{"formula": "MgCdTeSe", "sg": "R3m", "xc": "perturbation theory for the dielectric response (r²SCAN)", "high-frequency dielectric constant ε∞ used in the polaron model": 5.75}